Simulation summary

With rev-vdW-DF2//r2SCAN+rVV10, we obtain for the etch step (*Si)2(*SiI)SiI + HI(g) → (*Si)(*SiI)SiI2 + *SiH (HI breaking the Si-Si back bond) on Si(100)-2×1 with the dangling bond of every dimer atom saturated by one I (1.18 nm² surface cell) (remark: r2SCAN+rVV10 missed its lab check on barriers; a lower path may exist; includes the strain of a crowded layer) a ΔE‡ relative to the adsorbed reactants of 2.62 eV, a transition-state energy relative to the separated reactants of 2.38 eV, an activation energy of the reverse reaction of 1.24 eV and an effective barrier (largest energy rise from an earlier to a later state along the pathway) of 2.62 eV. With r2SCAN on r2SCAN+rVV10 geometries, we obtain for the reaction Si-Si + HF → Si-F + H-Si of one molecule with one Si-Si bond in amorphous SiC:H with a hydrogen content of 42 at.% (simulation cell Si40C44H60) (bond with the minimum transition-state energy among those sampled) (remark: barely checked against measurements; the glass is a bond-switching model; probably about 0.2 eV too low, to judge by coupled cluster on molecules) an activation barrier ΔE‡ referenced to the molecule's most stable precursor state at the bond of 1.09 eV. Calculations on the reaction SiH4 → SiH3* + H* (opening one of the surface's Si-Ge bonds) on dimerized (100) face of Si0.5Ge0.5 (2×1 reconstruction, every dimer atom singly Cl-terminated) (1.22 nm² supercell) with r2SCAN+rVV10 (remark: this method missed its lab check on barriers; one random arrangement of the alloy) yield a transition-state energy relative to the adsorbed state of 1.92 eV and a transition-state energy relative to the separated reactants of 1.78 eV. With optB88-vdW//r2SCAN+rVV10, we obtain for the reaction SiH3(nBu) → C4H11Si* + H* (by C-H scission; SiH3(nBu) = butylsilane) on bare W(110) (1.13 nm² cell) (remark: r2SCAN+rVV10 missed its lab check on barriers; a lower path may exist) a transition-state energy relative to the adsorbed state of 0.89 eV and a transition-state energy relative to the separated reactants of -1.95 eV. With r2SCAN+rVV10, we obtain for the reaction N-H* + Si(nPr)Cl3 → N-Si(nPr)Cl2* + HCl (first ligand exchange) on β-Si3N4(0001), surface coverage 6.0 NH2 nm⁻² and 6.0 NH nm⁻² (1.50 nm² surface cell) (remark: this method missed its lab check on barriers) a forward reaction barrier from the adsorbed state of 0.54 eV and a transition-state energy relative to the separated reactants of 0.00 eV. Calculations on the reaction O-H* + O-MoF5* → (O)2MoF4* + HF (later ligand exchange; following O-H* + MoF6 → O-MoF5* + HF; the grafted Mo is bonded to one O of the surface) on α-Al2O3(0001), hydroxylated, 15.3 bridging OH groups/nm² (1.37 nm² surface cell) with r2SCAN+rVV10 (remark: this method missed its lab check on barriers; a higher saddle may lie on the way; a lower path may exist) yield a forward activation energy of 1.40 eV and a reverse barrier from the adsorbed products of 0.97 eV. Calculations on the reaction Ti-O + H2O → Ti-OH + H-O of one molecule with one Ti-O bond in TiSi2O6 (amorphous) (one representative site: d(Ti–O) = 1.79 Å, ∠Ti–O–Si = 165°, attacked Ti neighbors 4 O, leaving O neighbors 1 Si + 1 Ti) with PBE0-D3(BJ) on r2SCAN+rVV10 geometries (remark: barely checked against measurements; a learned potential made the glass; other bonds change too; probably about 0.2 eV too low, to judge by coupled cluster on molecules; the search is unsure in glasses with a metal; the attacked bond doesn't fully break) yield an activation barrier ΔE‡ referenced to the molecule's most stable precursor state at the bond of 1.30 eV. Calculations on the reaction SiPh(OMe)3 → C9H13O3Si* + H* (by C-H scission; SiPh(OMe)3 = trimethoxy(phenyl)silane) on bare (111) face of copper (1.48 nm² supercell) with RPBE//r2SCAN+rVV10 (remark: r2SCAN+rVV10 missed its lab check on barriers) yield a transition-state energy relative to the adsorbed state of 1.10 eV and a transition-state energy relative to the separated reactants of 2.84 eV. With HSE06-D3(BJ)//r2SCAN+rVV10 with a CCSD(T) cluster correction, we obtain for the etch step (*O)3SiF + MeOH(g) → (*O)2SiF(OCH3) + *OH (MeOH breaking the Si-O back bond) on hydroxylated α-cristobalite SiO2(101) (4.9 OH/nm², single silanols) (1.63 nm² surface cell) (remark: r2SCAN+rVV10 missed its lab check on barriers; a higher saddle may lie on the way) a ΔE‡ relative to the adsorbed reactants of 1.75 eV, a transition-state energy relative to the separated reactants of 1.04 eV and an activation energy of the reverse reaction of 0.52 eV. Calculations on the reaction Si2H6(g) → SiH3* + SiH3* (dissociative adsorption) at the two atoms of one dimer (bare Si and bare Si) on otherwise H-covered Si(001)-2×1, with one C atom just under the site (2.36 nm² cell) with rev-vdW-DF2//r2SCAN+rVV10 (remark: r2SCAN+rVV10 missed its lab check on barriers; a lower path may exist) yield a forward reaction barrier from the adsorbed state of 0.53 eV, a transition-state energy relative to the separated reactants of 0.07 eV, a reverse reaction barrier of 2.57 eV and an overall reaction barrier, maximum energy rise from any state to a subsequent state of 0.53 eV. With rev-vdW-DF2 on r2SCAN+rVV10 geometries, we obtain for the reaction P-O + NH3 → P-NH2 + H-O of one molecule with one P-O bond in phosphorus-doped oxide (PSG) with 1 P per 8 Si (Si32P4O74 cell) (bond with the minimum transition-state energy among those sampled) (remark: barely checked against measurements; the glass is a bond-switching model; probably about 0.2 eV too low, to judge by coupled cluster on molecules; a higher saddle may lie on the way) an activation barrier ΔE‡ referenced to the molecule's most stable precursor state at the bond of 1.17 eV. With ωB97M-V//r2SCAN+rVV10, we obtain for the reaction N2H4(g) → N2H3* + H* (dissociative adsorption; N2H3 goes to the Al rest atom and H to the Al adatom) at an adatom and the nearest rest atom (bare Al and bare Al) on clean Al-adatom AlN(0001)-(2×2) surface (1.00 nm² surface cell) (remark: r2SCAN+rVV10 missed its lab check on barriers) a forward reaction barrier from the adsorbed state of 0.94 eV, a transition-state energy relative to the separated reactants of -1.13 eV and a reverse reaction barrier of 1.55 eV.